According to PBE0-D3(BJ), the gas-phase reaction SnCl4(AsH3) → SnCl4 + AsH3 (remark: a ligand is only loosely held) has a reactant Sn-As distance to the leaving group of 3.695 angstrom, a total Wiberg-Mayer bond order to the leaving ligand of 0.06, a Q_Bader(L), L = leaving ligand, reactant geometry of 0.03 e and an electronic bond dissociation energy without fragment relaxation of 17 kJ/mol.